Simulation summary

When the ligand transfer O* + GeF4 → O-GeF3* + F*, which hands F to a top Mo atom (originally bonded to 6 O) on pristine α-MoO3(010) (cell area 1.29 nm²) is calculated with r²SCAN+rVV10 (remark: the slab may be too thin), the atomic charge of the reacting Mo atom at the transition state from Bader analysis is 2.86 e, the atomic charge of the reacting O atom at the transition state from Bader analysis is -0.96 e, the atomic charge of the reacting Ge atom at the transition state from Bader analysis is 2.71 e and the atomic charge of the reacting F atom at the transition state from Bader analysis is -0.72 e.